Calculated properties

Crystal  Method  Remark  Electron barrier [eV]  Hole barrier [eV]
Ho/CdS(0001) interface  r²SCAN with HSE06 band edges  this method failed a lab check: a barrier's change between two contacts on one III–V crystal; this method failed a lab check: a barrier's change between two nitrides or other such compounds on Si or Ge; 4f levels left out  -0.458  2.62
monolayer GaTe on Zn(10-10)  r²SCAN+rVV10 with HSE06 band edges  this method failed a lab check: a barrier's change between two contacts, against spectra  0.677  1.45